DFT results

- trigonal BaSrSe₂O₈ in P-3m1, in the unit cell of BaSrS₂O₈: SevenNet-0 (machine-learned potential) Hill shear modulus 15.55 GPa, Hill-averaged Young's modulus 43.46 GPa, elastic stiffness coefficient c11 94.35 GPa, elastic stiffness coefficient c12 61.12 GPa, elastic stiffness coefficient c13 54.44 GPa, elastic stiffness coefficient c33 103.9 GPa
- rhombohedral Sr₂IrGe in R3m: optB88-vdW (remark: doubtful) mean carrier speed at the Fermi energy 3.281 10⁵ m/s
- wurtzite CdTe, [11-20]–[1-100] shear strain: +3.6%: vdW-DF3-opt2 E_strain 1.663 meV/atom, shear stress component 0.418 GPa
- cubic Au₂Sn₃Pb in Pn-3m: DFT-HSE06 (remark: doubtful) density of states within about 0.4 eV of the Fermi energy 0.517 states/eV per atom
- trigonal AuAgCl₆ in P312, (0001) biaxial strain, ε = +1.5%: DFT-PBEsol volume 23.0 Å^3/atom
- tetragonal ScVNO in P4/mmm, in the unit cell of LuVNO: DFT-r2SCAN largest atomic spin magnetic moment 2.410 μB
- trigonal FeNi₂Co₉N₃ in P-3m1: PBEsol+DMFT long-time d-shell moment in the paramagnet (maximum over sites) 2.891 μB, maximum equal-time d-shell moment 3.013 μB
- Ga5P2AsSb2 in I-4m2, -2% biaxial strain in the (001) plane: DFT-r2SCAN length of lattice vector a 3.997 Å, c lattice constant 29.31 Å, crystal density 5.171 g cm⁻³, mean NN distance 2.456 Å, minimum first-shell distance around Sb 2.577 Å, maximum distance from Sb to its first-shell neighbors 2.586 Å